Calculated properties

BEEF-vdW gives the Ti-Mo-Al compound TiMo₄Al (space group C2/m) ([001] axis strained uniaxially by -0.75%) a DOS within ~0.2 eV of E_F of 0.822 states/eV per atom.
WC gives the Au-Cu-Bi compound Au₂CuBi (space group P4/mmm) a DOS within ~0.2 eV of E_F of 0.268 states/eV per atom and a ⟨v_F⟩ of 9.140 10⁵ m/s.
MS0 gives V₅CoSi₂ (vanadium cobalt silicide) (space group P4̄m2) a DOS within ~0.2 eV of E_F of 0.697 states/eV per atom.
DFT-PBEsol predicts that famatinite (Cu₃SbS₄) ([001] axis strained uniaxially by -0.5%) has a DOS within ~0.2 eV of E_F of 0.251 states/eV per atom, a strain energy per atom of 0.080 meV/atom and an applied uniaxial stress (σ > 0 for tension) of -0.231 GPa.
DFT-r2SCAN predicts that the V-Pt compound VPt₃ (space group P6₃/mmc) has a DOS within ~0.2 eV of E_F of 0.880 states/eV per atom, a spin polarisation of the electronic states near the Fermi level of 50.84 %, a shear modulus (VRH average) of 83.72 GPa, an E_VRH of 226.8 GPa, a largest local magnetic moment (spin contribution) of 1.224 μ_B and a total energy with respect to the Pm3̄m structure of 26.93 meV/atom. As measured, VPt3 (phase not stated) has an ordered moment of 1 μB (for V, 1.7 K, atomically ordered).
WC gives Y₃AgO (yttrium silver oxide) (space group P4/mbm) a DOS within ~0.2 eV of E_F of 0.758 states/eV per atom.
AM05 gives the Nb-W-Co compound Nb₅W₄Co (space group P4/mmm) a DOS within ~0.2 eV of E_F of 0.746 states/eV per atom.
DFT-PBEsol predicts that Ag2CdSTe (space group P3m1) (on the lattice of Na2CdSTe) has a DOS within ~0.2 eV of E_F of 0.074 states/eV per atom.
DFT (LDA) gives the W-Nb compound WNb₂ (space group P1̄) (in the unit cell of WMo₂) a DOS within ~0.2 eV of E_F of 0.813 states/eV per atom.
DFT-PBEsol gives Cr8Co (space group I4/mmm) (+4.5% biaxial strain in the (001) plane, other dimensions held) a DOS within ~0.2 eV of E_F of 1.027 states/eV per atom, a spin polarisation of the electronic states near the Fermi level of 13.86 %, a largest local magnetic moment (spin contribution) of 1.450 μ_B, a strain energy per atom of 79.00 meV/atom and a mean in-plane stress (negative in compression) of 23.04 GPa.
DFT-PBEsol predicts that ε-Co₃N (ε_biax = -1.6% in the (101̄0) plane) has a DOS within ~0.2 eV of E_F of 1.200 states/eV per atom, a spin polarisation of the electronic states near the Fermi level of -40.26 %, a largest local magnetic moment (spin contribution) of 0.824 μ_B, a strain energy per atom of 5.689 meV/atom and a mean in-plane stress (negative in compression) of -6.202 GPa.
DFT-r2SCAN gives AuInO2 (space group P63/mmc) (on the lattice of AuBiO2) a DOS within ~0.2 eV of E_F of 0.260 states/eV per atom.
DFT-r2SCAN gives Ca2TiRh3 (space group R-3m) a DOS within ~0.2 eV of E_F of 0.751 states/eV per atom.
HSE06+D3(BJ) gives Pd₃TeSe₅ (space group R3) a DOS within ~0.2 eV of E_F of 0.293 states/eV per atom.
BEEF-vdW predicts that B20 CrSi has a DOS within ~0.2 eV of E_F of 1.090 states/eV per atom.
HISS predicts that the Co-Cu compound CoCu₈ (space group I4/mmm) has a DOS within ~0.2 eV of E_F of 0.231 states/eV per atom, a spin polarisation of the electronic states near the Fermi level of -5.86 % and a largest local magnetic moment (spin contribution) of 1.942 μ_B.
DFT-r2SCAN predicts that L12 Cu₃Pd ([111] axis strained uniaxially by -1%) has a DOS within ~0.2 eV of E_F of 0.354 states/eV per atom, a ⟨v_F⟩ of 7.324 10⁵ m/s, a strain energy per atom of 0.779 meV/atom and an applied uniaxial stress (σ > 0 for tension) of -2.018 GPa.
MS-B86bl predicts that VMn3 (space group Pm-3m) has a DOS within ~0.2 eV of E_F of 1.371 states/eV per atom and a ⟨v_F⟩ of 3.586 10⁵ m/s.
DFT-HSE06 gives LaSi₄C₄ (space group P6̄m2) a DOS within ~0.2 eV of E_F of 0.285 states/eV per atom.
SCAN+rVV10 predicts that the Ag-Co-Al compound Ag₂CoAl₃ (space group P4/mmm) has a DOS within ~0.2 eV of E_F of 0.169 states/eV per atom, a spin polarisation of the electronic states near the Fermi level of 4.72 % and a largest local magnetic moment (spin contribution) of 1.001 μ_B.
DFT (LDA) gives MgCeNi₂P₂ (magnesium cerium nickel phosphide) (space group P3̄m1) a DOS within ~0.2 eV of E_F of 0.598 states/eV per atom.
DFT-r2SCAN predicts that Se (space group Pm-3m) (at 1.5 GPa) has a DOS within ~0.2 eV of E_F of 0.463 states/eV per atom and a ⟨v_F⟩ of 16.80 10⁵ m/s.
DFT-PBEsol predicts that the Mg-Zn-Ga-Al compound MgZnGaAl₂ (space group I4mm) has a DOS within ~0.2 eV of E_F of 0.238 states/eV per atom.
r²SCAN+rVV10 gives the Ir-Zn-Sn compound Ir₄Zn₃Sn (space group I4/mmm) a DOS within ~0.2 eV of E_F of 0.236 states/eV per atom.